DFT results

Task: estimate the rev-vdW-DF2 result for substitutional Nb on the Ti site 4.2 Å below the Si-terminated C49-TiSi2(021) surface (axes a < c < b) (remark: the real surface would probably be partly covered by its own adatoms).
Answer: height of Nb above the clean surface's top atoms -4.18 Å, displacement of Nb from the lattice site 0.01 Å, distance from Nb to the nearest Si 2.60 Å, Bader charge of Nb 0.78 e and largest displacement of a host atom 0.05 Å

Q: What does rev-vdW-DF2 give for one Nb atom filling a single Mo vacancy 3.1 Å beneath the Si-terminated (112) facet of tetragonal-phase MoSi2?
A: The height of Nb above the clean surface's top atoms is -3.01 Å, the displacement of Nb from the lattice site is 0.06 Å, the distance from Nb to the nearest Si is 2.62 Å, the distance from Nb to the nearest Mo is 3.16 Å, the Bader charge of Nb is 0.69 e and the largest displacement of a host atom is 0.17 Å.